Task: estimate the r2SCAN result for monoclinic MgZr$_{2}$Au$_{6}$ [C2/m, monoclinic].
Answer: real part of the relative permittivity at 633 nm 7.0 and dielectric loss factor ε″ at 633 nm wavelength 19

Q: What does r2SCAN+rVV10 give for monoclinic C$_{2}$H$_{10}$Cl$_{2}$N$_{2}$ [P2$_{1}$/c, monoclinic]?
A: The occupation n_2p per C atom is 2.9, the occupied C 2p band center relative to the valence band maximum is -5.20 eV, the occupation n_1s per H atom is 0.6, the occupied H 1s band center relative to the valence band maximum is -6.00 eV, the occupation n_2p per N atom is 3.9 and the occupied N 2p band center relative to the valence band maximum is -7.15 eV.

Task: estimate the r2SCAN result for Rb2Zn(N3)4 [Pca21].
Answer: pressure coefficient of the band gap dE_g/dP 4.6 meV/GPa, theoretical band-gap deformation potential dE_g/d ln V -0.07 eV, theoretical a$_{V}$ (lowest direct gap) 0.13 eV and bulk modulus (K) 15.2 GPa

Task: estimate the r2SCAN result for cubic Na$_{3}$SbS$_{4}$ [I-43m, cubic].
Answer: formation energy -0.94 eV per atom